A neutral missing chlorine atom (V$_{\mathrm{Cl}}$) in ilmenite-type sodium manganese trichloride (30-atom cell) was studied in AM05, where its calculated widest gap near the Fermi level equals 1.621 eV and its calculated gap between filled and empty levels equals 0.000 eV.
Within PET-MAD-S 1.6 (machine-learned potential), platinum-site palladium (Pd$_{\mathrm{Pt}}$) (next to 6 Pt and 6 Rh) in monoclinic Rh$_5$Pt$_7$ in C2/m, No. 12 (1 in 21) is found to have a substitution energy of 0.1 eV.
Within r²SCAN, tetragonal La$_2$MnAuN in P4/mmm, No. 123 is found to have an energy of formation of -0.9 eV per atom.
Within r²SCAN+rVV10, the (11-20) surface of MgLu2TiO6 in R-3 (8.1 Å film) is found to have an ionization potential of 6.4 eV.
Within PBEsol+U, the (001) face of tetragonal Na$_4$UO$_5$ in I4/m, No. 87 (4.6 Å film) is found to have an ionization potential of 4.4 eV.
Hg substituting for In in V4InC2Sb in P-6m2 (1 in 4) was studied in LDA (remark: doubtful: it includes the strain energy of another functional's geometry), where its substitution energy equals 0.1 eV.
Within r²SCAN, triclinic Cd$_4$HgSeTe$_4$ in P1, No. 1 is found to have a lattice constant a of 4.582 Å, a lattice constant b of 6.461 Å and a lattice constant c of 12.12 Å.
Within HSE06, monoclinic Ru$_4$NiSi$_5$ in C2/m, No. 12 is found to have a density of states within about 0.2 eV of the Fermi level of 0.366 states/eV per atom.